Computed values

Q: What does HSE06 give for In<sub>2</sub>Al<sub>2</sub>NAs<sub>3</sub> in Amm2, no. 38?
A: The density of states N(E) averaged over approximately E<sub>F</sub> ± 0.4 eV is 0.101 states/eV per atom.